Simulation summary

With r2SCAN meta-GGA, we obtain for SrCoAl4 (space group Pmma) an avg. Bader vol. (Sr) of 19.4 Å³, an avg. Bader vol. (Co) of 32.2 Å³ and an avg. Bader vol. (Al) of 15.4 Å³.
Calculations on orthorhombic PdNiV (space group Imm2) with r2SCAN meta-GGA yield a density of states at the Fermi level of 0.64 per eV per atom.
Calculations on cubic Hg$_{4}$SrF$_{12}$ (space group Im$\bar{3}$) with r2SCAN meta-GGA yield a density of states at the Fermi level of 0.32 per eV per atom.
With r2SCAN meta-GGA, we obtain for monoclinic In$_{2}$Mg$_{3}$Ca (space group C2/m) a density of states at the Fermi level of 0.36 per eV per atom.